Calculated properties

According to HISS, a near-interfacial H_i defect in the SiO2-on-4H-SiC(1-100) structure (5.6 Å into the 4H-SiC from interface 2, bonded to 1 C at charge +1, bonded to 4 Si at charge -1) (remark: one site in one model; a metastable level in HSE06; the same calculation in HSE06 missed its lab check) has a Fermi level above the 4H-SiC VBM at which charge states +1 and 0 have equal formation energy of 2.80 eV and a Fermi level above the 4H-SiC VBM at which charge states 0 and -1 have equal formation energy of 1.45 eV.